[HSE06+D3(BJ)] UB2O6 (space group C2): theoretical Eg (direct) = 4.781 eV
[PBEsol] tetragonal Au2KCs (space group P4/mmm, no. 123): V/N = 33.0 A^3/atom
[PET-OMat-S (machine-learned potential)] ScHfGe4 (space group Amm2), (110) surface, 8.0 Å film: E_surf = 1.15 J m⁻²
[SevenNet-0 (machine-learned potential)] (010) orthorhombic NbTaTi2O8 surface (space group Immm, no. 71), 9.9 Å slab: E_surf = 0.95 J m⁻²
[r²SCAN] triclinic Zr6B2CS3 (space group P-1, no. 2), chlorine-for-sulfur substitution (Cl_S) (site 1 of 2), 1 of 9 replaced: a = 3.503 Å, cell length b = 7.342 Å, cell parameter along the c axis = 8.135 Å, average distance from the dopant site to its 6 nearest neighbors = 2.798 Å, relative change in volume per atom = 0.556 %
[HSE06] monoclinic InZn3Ca2 (space group Cm, no. 8), silver-for-indium substitution (Ag_In), 1 of 4 replaced: substitutional energy = 0.49 eV
[r²SCAN] tetragonal Zn2CdMgS4 (space group I-42m, no. 121), mercury-for-zinc substitution (Hg_Zn), 1 of 8 replaced: substitutional energy = 1.55 eV
[r²SCAN] (101) tetragonal MoNb4Ge3 surface (space group I4/mcm, no. 140), 6.8 Å slab: E_surf = 2.02 J m⁻²
[PBEsol] cubic SnMoNb6 (space group Pm-3, no. 200), lead-for-tin substitution (Pb_Sn), 1 of 4 replaced: substitutional energy = 1.14 eV
[PBEsol] trigonal CrMgRbBr6 (space group P312, no. 149) (remark: doubtful): CBM effective mass = 4.29 m_e
[PBEsol] orthorhombic AlAg4Ti (space group Cmmm, no. 65): formation energy per atom = -0.09 eV atom⁻¹
[HSE12s] tetragonal Mg5Se4Te (space group I-4m2, no. 119): theoretical Eg (direct) = 2.953 eV
[PBEsol] PdRu2Hf3, (101)-cut slab, ≈12-Å-thick layer, film plane {310} in the underlying cubic frame, outermost Ru exchanged for Co: density of states within about 0.2 eV of the Fermi energy = 0.780 states/eV per atom, spin polarization near EF = 3.94 %, maximum site-projected spin moment = 0.159 μB
[rev-vdW-DF2] (100) orthorhombic CuGe2P3 surface (space group Imm2, no. 44), 7.6 Å slab: density of states within about 0.2 eV of the Fermi energy = 0.194 states/eV per atom
[PET-MAD-S 1.6 (machine-learned potential)] monoclinic ZnBeSiGeAs4 (space group C2, no. 5): formation energy per atom = -0.25 eV atom⁻¹
[HSE06] orthorhombic CdBa2AsP (space group Ima2, no. 46): mean bond length at the P site for 2-fold coordination = 2.679 Å
[mBEEF] alpha-GeSe, oxygen-for-selenium substitution (O_Se), 1 of 16 replaced (remark: doubtful: it includes the strain energy of another functional's geometry): substitutional energy = -1.56 eV
[r²SCAN] orthorhombic Sc5Si2Bi (space group Fmmm, no. 69): density of states within about 0.4 eV of the Fermi energy = 1.070 states/eV per atom
[PBEsol+DMFT] monoclinic BiFePb2O6 (space group C2/m, no. 12) (remark: not the ground state): maximum long-time d-shell magnetic moment in the paramagnetic phase = 3.064 μB, max. d-shell μ_inst = 3.304 μB
[v2-sregTM] orthorhombic Al3Ag4 (space group Immm, no. 71): density of states within about 0.2 eV of the Fermi energy = 0.289 states/eV per atom
[HSE06] (001) orthorhombic NiRu4 surface (space group Immm, no. 71), 6.5 Å slab: theoretical energy gap = 0.00 eV
[PBEsol] tetragonal In2Cu2NiPdZr2 (space group P-4m2, no. 115), silver-for-nickel substitution (Ag_Ni), 1 of 4 replaced: density of states within about 0.4 eV of the Fermi energy = 0.386 states/eV per atom
[GAM] GaAl2C (space group P63/mmc), (10-10) surface, 13.2 Å film: E_vac − EF = 3.77 eV
[PET-OMat-S (machine-learned potential)] monoclinic Co2MnScC (space group P2/m, no. 10), gallium-for-cobalt substitution (Ga_Co), 1 of 12 replaced: substitutional energy = 1.27 eV
[PET-OMAD-S (machine-learned potential)] orthorhombic Ga8NiMg2 (space group Cmmm, no. 65), lead-for-gallium substitution (Pb_Ga) (site 2 of 3), 1 of 24 replaced: substitutional energy = 0.68 eV
[mBEEF] tetragonal LaSrAs2O8 (space group I-4, no. 82), neutral oxygen vacancy (V_O) (site 2 of 2), 24-atom supercell, referenced to the pure elements (remark: doubtful: it includes the strain energy of another functional's geometry): E_form = -1.52 eV
[r2SCAN+D3(BJ)] (010) monoclinic SrHOBr surface (space group C2/m, no. 12), 6.4 Å slab: theoretical energy gap = 4.60 eV
[PBEsol] CdZn5S5Se (space group Cm), neutral Zn vacancy (site 2 of 5), 36-atom cell, from the pure elements: E_form = 3.84 eV
[HSE06] rhombohedral Al4Ga3P7 (space group R3, no. 146): a = 10.24 Å, cell parameter along the c axis = 9.478 Å
[PBEsol] monoclinic SnGe3Si12 (space group Cm, no. 8), neutral silicon self-interstitial (Si_i), supercell of 48 atoms: theoretical energy of the lowest unoccupied state relative to the highest occupied state = 0.000 eV
[HSE06] monoclinic BiAg4Ca4Sb3 (space group Pm, no. 6): theoretical energy gap = 0.41 eV
[PBEsol] (010) orthorhombic Zn3CuAg2 surface (space group Cmmm, no. 65), 6.3 Å slab: E_surf = 1.27 J m⁻²